{"formula": "clean α-Al2O3(0001) surface", "case": "surface Al atom (bonded to 3 O, and to F of the adsorbate; 0.3 Å above the adsorbate-free surface's top heavy atom) beside reacted WF6 (split into F4W (on Al and O) and 2 × F (on Al)), at a coverage of 0.73/nm²", "xc": "PBEsol ΔSCF on r2SCAN+rVV10 geometries", "remark": "its lab check passed, but had no case like this; its calibration, in a metal, may not carry over; other products may be lower", "BE(Al 2p3/2) relative to E_vac of the surface prior to adsorption (single-line experimental calibration) [eV]": 79.05}